First-principles data

amorphous form of InGaZnO4, O atom (neighbours Ga at 1.93 Å (which has 4 O), Zn at 1.96 Å (3 O), In at 2.13 Å (5 O), In at 2.48 Å (5 O); 2.03 Å from the defect) at an O vacancy (charge +2; the missing O was bonded to 2 In and 1 Zn; nearest metals In at 1.9 Å, In at 2.3 Å, Zn at 2.4 Å, Ga at 3.4 Å and Ga at 3.5 Å) / r²SCAN with half a core hole (remark: such values missed their lab check; a learned potential made the glass; includes a lasting rearrangement of the glass) / ΔE_onset (O K-edge XAS, relative to the same atom without the defect): 0.14 eV / defect-induced shift of the same atom's O K-edge absorption centroid: -0.28 eV